Calculated properties

When VSCl (#12) is calculated with r2SCAN+rVV10, the ΔE_f is -1.5 eV/atom.

We ran r2SCAN+rVV10 on IrP2O5 (#1) and found that its ΔE_f is -1.8 eV/atom.